{"compound": "amorphous InGaZnO4", "system": "In atom (with a share of the trapped electrons; neighbours O at 2.20, 2.25, 2.26 and 2.35 Å; nearest metal Zn at 2.76 Å; 1.75 Å from the defect) at an O vacancy (charge 0; the missing O was bonded to 1 In, 1 Ga and 1 Zn; nearest metals In at 1.8 Å, Zn at 1.9 Å, Ga at 2.3 Å, In at 2.9 Å and In at 3.5 Å)", "method": "DFT (r2SCAN)", "remark": "not checked against measurements; a learned potential made the glass; with the core hole its sign may differ", "In 1s binding energy shift in the initial-state approximation, relative to the In mean in the pristine film [eV]": 0.56, "initial-state In 1s core-level shift (CLS) from the same atom's binding energy in the pristine structure [eV]": 0.09}